With HISS, we obtain for an N dangling bond (backed by three Si) near the interface of Si3N4 on Si(111) (5.1 Å into the amorphous Si3N4 from interface 1, EF at the VBM of Si, vs. H2 molecules) (remark: one site in one model; not checked against measurements) a defect formation energy with the hydrogen-passivated site as the starting structure, charge -1 of 1.41 eV.

Calculations on a Si dangling bond (backed by three Si, a centre of the Pb family) near the interface of Si(110) under nitrided SiO2 (interface 2, 1.0 Å on the Si side, Fermi level at the Si valence-band top, referenced to H2 molecules) with HISS (remark: one site in one model; not checked against measurements) yield a defect formation energy with the hydrogen-passivated site as the starting structure, charge +1 of 1.07 eV, a defect formation energy with the hydrogen-passivated site as the starting structure, charge 0 of 1.21 eV and a defect formation energy with the hydrogen-passivated site as the starting structure, charge -1 of 2.46 eV.

With HISS, we obtain for a 2Ga+1Al-backed N dangling-bond trap near Si3N4 on polar-face Al0.25Ga0.75N (within the Al0.25Ga0.75N layer, 1.0 Å from interface 2, where its N-polar (000-1) surface meets Si3N4, EF at the Al0.25Ga0.75N VB edge, molecular H2 reference state) (remark: one site in one model; the defect moves or rebonds away from this site; not checked against measurements) a defect formation energy with the hydrogen-passivated site as the starting structure, charge +1 of -0.25 eV and a defect formation energy with the hydrogen-passivated site as the starting structure, charge -1 of 3.63 eV.

With DFT-HSE06, we obtain for a Si dangling bond (backed by two Si and one Ge, a centre of the Pb family) near the interface of SiO2 on biaxially strained Si0.75Ge0.25(001) (in-plane lattice constant of Si) (0.9 Å into the Si0.75Ge0.25 from interface 1, Fermi level at the VBM of Si0.75Ge0.25, against H2 molecules) (remark: one site in one model; not checked against measurements) a defect formation energy with the hydrogen-passivated site as the starting structure, charge +1 of 1.38 eV, a defect formation energy with the hydrogen-passivated site as the starting structure, charge 0 of 1.17 eV and a defect formation energy with the hydrogen-passivated site as the starting structure, charge -1 of 1.73 eV.

With DFT-HSE06, we obtain for a Si dangling bond (backed by two Si and one O) near the interface of HfO2/SiO2 on Si(001) (model 2) (0.6 Å into the Si from interface 1, the upper (001) face of Si against SiO2, Fermi level at the VBM of Si, against H2 molecules) (remark: one site in one model; not checked against measurements) a defect formation energy with the hydrogen-passivated site as the starting structure, charge +1 of 1.13 eV, a defect formation energy with the hydrogen-passivated site as the starting structure, charge 0 of 1.38 eV and a defect formation energy with the hydrogen-passivated site as the starting structure, charge -1 of 2.47 eV.

With DFT-HSE06, we obtain for a C dangling bond (backed by three Si) near the interface of nitrided SiO2 on 4H-SiC(11-20) (0.8 Å into the 4H-SiC from interface 1, Fermi level at the VBM of 4H-SiC, against H2 molecules) (remark: one site in one model; not checked against measurements) a defect formation energy with the hydrogen-passivated site as the starting structure, charge +1 of 2.63 eV, a defect formation energy with the hydrogen-passivated site as the starting structure, charge 0 of 2.23 eV and a defect formation energy with the hydrogen-passivated site as the starting structure, charge -1 of 3.85 eV.

With HISS, we obtain for a Ge dangling bond (backed by three Ge) near the interface of GeO2 on Ge(111) (1.0 Å into the Ge from interface 1, Fermi level at the VBM of Ge, against H2 molecules) (remark: one site in one model; not checked against measurements) a defect formation energy with the hydrogen-passivated site as the starting structure, charge +1 of 1.04 eV, a defect formation energy with the hydrogen-passivated site as the starting structure, charge 0 of 0.89 eV and a defect formation energy with the hydrogen-passivated site as the starting structure, charge -1 of 1.27 eV.

Calculations on a Si dangling bond (three Si back bonds) near the interface of Hf0.5Zr0.5O2/SiO2/Si(001) (0.7 Å into the Si from interface 4, the lower (001) face of Si against SiO2, Fermi level at the VBM of Si, against H2 molecules) with DFT-HSE06 (remark: one site in one model; not checked against measurements) yield a defect formation energy with the hydrogen-passivated site as the starting structure, charge +1 of 1.12 eV, a defect formation energy with the hydrogen-passivated site as the starting structure, charge 0 of 1.04 eV and a defect formation energy with the hydrogen-passivated site as the starting structure, charge -1 of 1.82 eV.